Computed values

* hydroxyl-covered m-HfO$_{2}$($\bar{1}$11) with terminal OH at 2.3/nm², bridging OH at 2.3/nm² and H$_{2}$O at 2.3/nm², surface Hf atom (bonded to 6 O, and to O of the adsorbate; 2.0 Å below the adsorbate-free surface's top heavy atom) beside intact adsorbed iPrOH, adsorbate coverage of 0.76 per nm²: r2SCAN ΔSCF on r2SCAN+rVV10 geometries (remark: its lab check passed, but had no case like this; less sure for a transition metal in a compound) E$_{B}$(Hf 4f7/2) − E$_{B}$(substrate Hf 4f7/2) 0.28 eV, initial-state component of the Hf 4f7/2 binding energy shift with respect to the substrate line 0.17 eV, final-state (screening) contribution to the Hf 4f7/2 binding energy shift from the substrate line 0.11 eV